r²SCAN+rVV10 gives polar orthorhombic (Pca21) Hf0.5Zr0.5O2 with Mg on 6.25% of the cation sites and compensating vacancies on 3.12% of the O sites ((111) film at 0% biaxial strain, one quasi-random Hf15Zr15Mg2O62 cell) a V per cation of 33.44 Å^3, a mean polar off-site displacement of the anion sublattice from fluorite of 0.244 Å and a mean of the two in-plane normal stresses (positive in tension) of 0.0 GPa. ωB97M-V without VV10//ωB97X-D3(BJ) predicts that gaseous Hf(NH2)3(NMe2) (name: triamido(dimethylamido)hafnium) has a magnitude of the dipole moment of 0.30 D. r²SCAN gives an Mg atom inserted into amorphous SiBCN containing 8% H (charge 0, mean over cells) (remark: not checked against measurements; the glass is a bond-switching model; the guest binds to a flaw of the glass in some cells) a ΔE‡ for 10 Å migration from the lowest-energy site of 3.08 eV. PBEsol predicts that Lu3Ni8Al [P6_3/mmc] (r2SCAN structure) has a specific Sharvin conductance, (0001) plane of 0.470 ×10¹⁵ S/m², a specific Sharvin conductance, (10-10) plane of 0.301 ×10¹⁵ S/m², a specific Sharvin conductance, (11-20) plane of 0.306 ×10¹⁵ S/m² and a specific Sharvin conductance, (10-11) plane of 0.328 ×10¹⁵ S/m². RPBE on r²SCAN geometries predicts that W on Ta's site in amorphous Cu50Ta50 (mean over sites) (remark: not checked against measurements; a learned potential made the glass; only 2 sites gave a value) has a substitution energy relative to bulk W and bulk Ta of 0.31 eV. PBEsol predicts that Au2Ga [Cmc2_1] (r2SCAN structure, axes a < c < b) has a specific Sharvin conductance, (001) plane of 0.284 ×10¹⁵ S/m², a specific Sharvin conductance, (100) plane of 0.323 ×10¹⁵ S/m², a specific Sharvin conductance, (010) plane of 0.301 ×10¹⁵ S/m², a specific Sharvin conductance, (110) plane of 0.321 ×10¹⁵ S/m², a specific Sharvin conductance, (101) plane of 0.313 ×10¹⁵ S/m² and a specific Sharvin conductance, (011) plane of 0.290 ×10¹⁵ S/m². PBE0-D3(BJ) on r²SCAN+rVV10 geometries predicts that one Ar atom in hydrogenated amorphous SiCN with 39 atomic percent hydrogen (simulated as Si36N22C28H54) (at one cell's bottleneck, in a ring of 13 Si, 10 C and 3 N atoms, centred 1.73 Å from the nearest atom of the undisturbed glass, closest contact Ar to H 2.40 Å) (remark: not checked against measurements; the glass is a bond-switching model; the top is approximate, as no saddle converged) has an overall permeation barrier along the optimal minimum-energy path (MEP) through the glass, referenced to the isolated gas species of 0.62 eV and an overall diffusion barrier along the optimal minimum-energy path (MEP) through the glass, referenced to the lowest-energy site of 0.83 eV. r²SCAN on r²SCAN+rVV10 geometries gives a surface Si atom (bonded to 3 O, and to O of the adsorbate; 3.0 Å below the adsorbate-free surface's top heavy atom) beside reacted butanal (inserted into a surface Si-O bond) on dried amorphous SiO2 substrate with exposed, strained silicon sites and 1.4 × 10¹⁴ free OH groups per cm² (coverage 0.69 per nm²) (remark: one small patch, and a learned potential made the glass; the surface is metastable, as it has a lower form; other products may be lower) a ground-state QTAIM charge of Si of 3.23 e and a Bader charge on Si in the core-hole state, including the charge of the hole of 3.48 e. HSE06-D3(BJ)//r²SCAN+rVV10 gives the reaction Zr* + 4 F* + HI(g) → Zr vacancy + ZrF3I(g) + HF(g) at a top Zr atom (originally bonded to already come out onto the surface, 6.4 Å from its site, and has 6 F) on fluorine-terminated m-ZrO2(-111) with a F surface density of 18.0 nm⁻² (in a rebuilt form of the surface, 1.33 nm² cell) (remark: r2SCAN+rVV10 missed its lab check on which materials etch; the surface has many rebuilt forms, and lower ones may exist; the surface is metastable, as it has a lower form) an overall ΔE per removed atom of 2.69 eV. rev-vdW-DF2 predicts that a cluster of 6 Zn atoms on a WSe2 monolayer (lowest form found, unreacted with the surface) (remark: the same calculation in r2SCAN+rVV10 missed its lab check; a larger cell may hold a lower, longer shape) has a binding energy per atom relative to isolated adatoms (positive = bound) of 0.20 eV, a reaction energy for cluster(N) → cluster(N−1) + isolated adatom, all adsorbed of 0.44 eV, an energy per atom relative to the bulk metal of 0.76 eV, an Eb = (E_slab + n E_atom − E_cluster/slab)/n of 0.35 eV, an E_4 + E_2 − EN (adsorbed clusters, N the total number of atoms) of 0.52 eV and an E_3 + E_3 − EN (adsorbed clusters, N the total number of atoms) of 0.47 eV. r²SCAN on HSE06 geometries gives the titanium-vacancy pair (Ti_Si–V_C) in 4H-carborundum (4H polytype, charge -1, spin 1/2, on the hexagonal site of C and the quasi-cubic site of Si, about Cs symmetry, nucleus: Si with 4 C at 1.85 to 1.89 Å, 3.12 Å from the atom with the most spin, mean of 2 alike) (remark: the isotropic part lacks core polarization) an isotropic ²⁹Si hyperfine parameter A_iso of -11.2 MHz and an axial component b of the ²⁹Si hyperfine tensor (A∥ = a + 2b) of 0.40 MHz. B2GP-PLYP-D3(BJ)//ωB97X-D3(BJ) predicts that gaseous RhCp(thf) (name: (cyclopentadienyl)(tetrahydrofuran)rhodium) (remark: not checked against measurements; a ground state's spin is unsure) has an adiabatic electron affinity (anion is a weakly bound complex of fragments) of 0.04 eV and a negative-ion vertical detachment energy (ion made up of loosely held fragments) of 0.89 eV. r²SCAN+rVV10 gives the reaction SiH4(g) + Cl* → H* + SiH3Cl(g) (exchange with a surface group; the two bonds swap partners) at a surface Si atom on chlorine-covered silicon (001) 2×1 surface (2.36 nm² cell) (remark: not checked against measurements; includes a rearrangement after desorption) a product desorption energy of -0.08 eV. HSE06 predicts that interstitial H near the interface of orthorhombic Hf0.5Zr0.5O2(100) on amorphous SiO2 (4.0 Å into the orthorhombic Hf0.5Zr0.5O2 from interface 2, bonded to 1 O at charge +1, bonded to 2 Hf + 1 Zr at charge -1, Fermi level at the VBM of orthorhombic Hf0.5Zr0.5O2, against H2 molecules) (remark: one site in one model; not checked against measurements) has a defect formation energy in charge state +1 of -2.71 eV and a defect formation energy in charge state -1 of 5.19 eV. r²SCAN with HSE06 band edges predicts that a cobalt substitutional on zirconium in hafnium zirconate (HfZrO4) [Cmmm] (remark: less sure for a partly filled d or f shell; the host's gap may be too narrow; this method missed its lab check) has a (0/-) level relative to the valence band maximum of 1.37 eV, a (0/-) level's depth below the conduction band minimum of 3.93 eV, a (-/2-) level relative to the valence band maximum of 2.08 eV and a (-/2-) level's depth below the conduction band minimum of 3.22 eV. r²SCAN predicts that a Zn atom (bonded to 4 O; 3.90 Å from the defect) at an O vacancy holding one H (charge -1; as H on metal; the missing O was bonded to 1 Ga and 2 Zn; nearest metals Zn at 1.8 Å, Zn at 2.5 Å, Ga at 2.7 Å, Zn at 3.4 Å and Ga at 3.8 Å) in InGaZnO4 in a low-density amorphous state at 5.53 g/cm³ (remark: not checked against measurements; a learned potential made the glass; metals trap two of the electrons, and in HSE06 such forms are almost never as stable as charge +1; without the cell's charged background, about 0.2 eV higher per unit of positive charge; with the core hole its sign may differ) has an initial-state Zn 1s core-level binding energy shift relative to the Zn average in the defect-free film of 0.16 eV and an initial-state zinc 1s core-electron binding energy minus that of the same atom without the defect of 0.30 eV.